{"compound": "Hf3NbO8", "space_group": "Cmmm", "system": "uniaxial strain ∥ [010]: +1.5%", "method": "optPBE-vdW", "calculated E_gap [eV]": 0.00}
{"compound": "hexagonal strontium nickelate", "system": "+3% [1-100] uniaxial strain, lateral dimensions fixed", "method": "HSE06", "calculated E_gap [eV]": 3.13}
{"compound": "In7AlAs8", "space_group": "Amm2", "method": "LDA", "calculated E_gap [eV]": 0.00}
{"compound": "chalcopyrite cadmium silicon arsenide", "space_group": "I-42d", "system": "-2.25% biaxial strain in (100), no Poisson relaxation", "method": "PBEsol", "calculated E_gap [eV]": 0.87, "experimental value": "unstrained CdSiAs2 (chalcopyrite, I-42d): band gap 1.55 eV"}
{"compound": "AsCa4Cs4PSb2", "space_group": "Aem2", "method": "B3LYP", "calculated E_gap [eV]": 2.66}
{"compound": "B4InN5", "space_group": "Imm2", "method": "mTASK", "calculated E_gap [eV]": 2.85}
{"compound": "Cd6W", "space_group": "Fm-3m", "method": "WC", "calculated E_gap [eV]": 0.00}
{"compound": "As2BaMgOSr2", "space_group": "I4mm", "system": "lattice parameters set to BaSr2MgSb2O values", "method": "HSE06", "calculated E_gap [eV]": 0.82}
{"compound": "FeIrTi2", "space_group": "P4/mmm", "method": "rSCAN", "calculated E_gap [eV]": 0.00}
{"compound": "As8S5SeTe6", "space_group": "Pm", "method": "HSE06+D3(BJ)", "calculated E_gap [eV]": 0.74}
{"compound": "cubic CaZrO3", "space_group": "Pm-3m", "method": "HSE06", "calculated E_gap [eV]": 4.90}
{"compound": "hexagonal molybdenum ditelluride", "system": "sheared by +6.75% between the [1-100] and [0001] axes", "method": "r²SCAN0", "calculated E_gap [eV]": 1.91, "experimental value": "unstrained MoTe2 (P63/mmc): band gap 1.0 eV (indirect, bulk)"}
{"compound": "B2NP", "system": "nanosheet", "method": "PBEsol", "calculated E_gap [eV]": 1.70}
{"compound": "Ge5Nb2SiW", "space_group": "C2", "method": "r2SCAN", "calculated E_gap [eV]": 0.00}
{"compound": "Al2SSe2", "space_group": "I4_1md", "system": "uniaxial strain ∥ [110]: -1.2%", "method": "PBEsol", "calculated E_gap [eV]": 2.45}
{"compound": "CdHfSi2O7", "space_group": "C2", "method": "M08-SO", "calculated E_gap [eV]": 8.35}
{"compound": "nickel(II) titanate (NiTiO3)", "space_group": "R32", "system": "-4.5% biaxial strain in (0001), no Poisson relaxation", "method": "r2SCAN", "remark": "not the ground state", "calculated E_gap [eV]": 1.23}
{"compound": "Sb3ScSe4Te2", "space_group": "Cm", "method": "HSE06+D3(BJ)", "calculated E_gap [eV]": 0.82}
{"compound": "AsAu2GaSe4", "space_group": "I-4", "method": "SCAN+rVV10", "calculated E_gap [eV]": 0.35}
{"compound": "S2Se4W2Zr", "space_group": "P3m1", "method": "LDA", "calculated E_gap [eV]": 0.00}
{"compound": "Ge2S3H2", "space_group": "R-3", "system": "at 4.5 GPa", "method": "RS-DDH", "calculated E_gap [eV]": 3.21}
{"compound": "LaSi4Y3", "space_group": "Cm", "system": "Cm atomic arrangement with 44% mixed pairs", "method": "HSE06", "calculated E_gap [eV]": 0.00}
{"compound": "Lu3O3Sb", "space_group": "C2/m", "method": "HSE06", "calculated E_gap [eV]": 0.69}
{"compound": "NpB12", "space_group": "Fm-3m", "method": "r2SCAN", "calculated E_gap [eV]": 0.00}
{"compound": "AgPbOBr", "space_group": "P4/nmm", "system": "at 3 GPa", "method": "DD-RSH-CAM", "calculated E_gap [eV]": 2.13}
{"compound": "NSc2TiZn", "space_group": "P4/mmm", "method": "PBEsol", "calculated E_gap [eV]": 0.00}
{"compound": "AsBa2BiLi2", "space_group": "Amm2", "method": "BEEF-vdW", "calculated E_gap [eV]": 0.72}
{"compound": "Br2GeLa2", "space_group": "P-3m1", "system": "lattice parameters set to La2SiBr2 values", "method": "HSE06+D3(BJ)", "calculated E_gap [eV]": 0.59}
{"compound": "CuO2Sr", "space_group": "Cmmm", "method": "HSE06", "remark": "doubtful", "calculated E_gap [eV]": 0.92, "experimental value": "CuO2Sr (phase not stated): optical gap 1.8 eV"}
{"compound": "Ni3PtS6", "space_group": "R32", "method": "SOGGA", "calculated E_gap [eV]": 0.00}
{"compound": "N4Ru3Zr", "space_group": "Cmmm", "method": "HSE06", "calculated E_gap [eV]": 0.00}
{"compound": "FeMn3", "space_group": "P6_3/mmc", "method": "AM05", "calculated E_gap [eV]": 0.00}